We ran r2SCAN+rVV10 on tetragonal (P42/nmc) Hf0.5Zr0.5O2 with Mg on 3.12% of the cation sites and Ta on 6.25% of the cation sites (stress-free, one quasi-random Zr15Hf14Ta2MgO64 cell) (remark: the tetragonal cell is distorted, and is tetragonal only on average) and found that its mean Bader charge of Ta is 3.03 e, its mean Bader charge of Hf is 2.74 e, its mean Bader charge of Zr is 2.70 e, its mean Bader charge of Mg is 1.77 e and its mean Bader charge of O is -1.35 e.